When the etch step (*O)3SiF + SF4(g) → (*O)2SiF2 + *OSF3 (SF4 breaking the Si-O back bond) on α-cristobalite SiO2(101) with 4.9 single silanols per nm² (1.63 nm² cell) is calculated with r2SCAN+rVV10 (remark: not checked against measurements), the ΔE_rxn (separated reactants → product, best site found) is 0.03 eV.

We ran RPBE//rev-vdW-DF2 on H(ads) on Ru(0001) predosed with F to 11.8 atoms per nm² (in-plane cell area 1.02 nm²) (remark: the same calculation in rev-vdW-DF2 missed its lab check on clean surfaces) and found that its formation energy referenced to gas-phase H2 is 0.02 eV and its change in adsorption energy relative to the clean surface (positive = weaker binding) is 0.49 eV.